In the lab, K (bcc, Im-3m) shows a mean surface energy of 0.149 J/m². With r2SCAN, we obtain for bcc potassium metal (001) (film 5.2 angstroms in thickness) (remark: doubtful: it includes the strain energy of another functional's geometry) a surface energy per unit area of 0.12 J m-2.

As measured, Mg2GeO4 (spinel, Fd-3m) has an optical gap of 5.1 eV (film, spectroscopic ellipsometry). Calculations on Mg2GeO4 (Imma) with PBEsol yield a calculated largest energy gap near the Fermi level of 2.971 eV and a calculated energy gap between occupied and unoccupied states of 2.971 eV.

Calculations on Ni₃In₂Sb₂ (010) (No. 8) (film 4.1 angstroms in thickness) with r2SCAN yield a workfunction of 4.35 eV.

Calculations on a sheet of InGaSe2 (Cm) (2 layers) with r2SCAN yield a CBM effective mass of 0.16 mₑ.

Calculations on Ga substituting for Pd in Pd (Fm-3m) (1 in 27) with RPBE (remark: doubtful) yield a density of states within about 0.4 eV of the Fermi energy of 1.411 states/eV per atom.

With HSE06, we obtain for Hg₂MgSeTe₂ (100) (No. 119) (film 9.2 angstroms in thickness) an ionization energy of 5.82 eV.

Calculations on W₂S₃Se (No. 6) with PBE+D3(BJ) yield a calculated band gap of 0.85 eV.

Calculations on RbPb₂I₅ (No. 140) with PBEsol yield a cell parameter a of 8.864 Å and a cell parameter along the c axis of 15.47 Å.

With r²SCAN+SOC, we obtain for HfZrCu (100) (No. 107) (film 6.3 angstroms in thickness) a workfunction of 3.82 eV.

Calculations on Si substituting for In (site 1 of 2) in In2GaSb3 (P3m1) (1 in 8) with PBEsol yield a cell parameter a of 4.494 Å, a cell parameter along the c axis of 11.02 Å, an average distance from the dopant site to its 4 nearest neighbors of 2.639 Å and a per-atom volume change ΔV/V_0 of -1.579 %.

Calculations on a thin film exposing the (110) face of tantalum monocarbide (around 10 Å in thickness) with PW91 yield a workfunction of 4.08 eV.

Calculations on beta-lead difluoride (111) (film 13.8 angstroms in thickness) with HSE06 yield an ionization energy of 7.63 eV.